r2SCAN+U gives Rb$_3$Pb$_2$NiF$_9$ [P-3m1] an enthalpy of formation of -2.66 eV/atom. DFT (r2SCAN) gives SiO$_2$ [C2/m] an enthalpy of formation of -3.00 eV/atom. In the lab, SiO2 (phase not stated) shows a formation enthalpy of -908.3 kJ/mol, or -3.138 eV/atom (298 K). r2SCAN+rVV10 predicts that Tl$_3$UPu$_3$Se$_8$ [R-3m] has an enthalpy of formation of -1.41 eV/atom. r2SCAN+rVV10 predicts that NaNpSeS [R3m] has an enthalpy of formation of -1.74 eV/atom. r2SCAN+rVV10 gives Cu3NbTe3Se [R3m] an enthalpy of formation of -0.39 eV/atom. r2SCAN+rVV10 gives Cs$_2$AgPuCl$_6$ [Fm-3m] an enthalpy of formation of -2.12 eV/atom. r2SCAN+rVV10 gives Na$_2$USnSe$_4$ [P2/m] an enthalpy of formation of -1.24 eV/atom. DFT (r2SCAN) gives Y3Ir2Sn4 [C2/m] an enthalpy of formation of -0.73 eV/atom.